* Ni2PtGe (space group I4/mcm): GGA-PBE net magnetic moment μ 0.00 μB/atom
* PtAlO2 (space group R-3m): r²SCAN net magnetic moment μ 0.00 μB/atom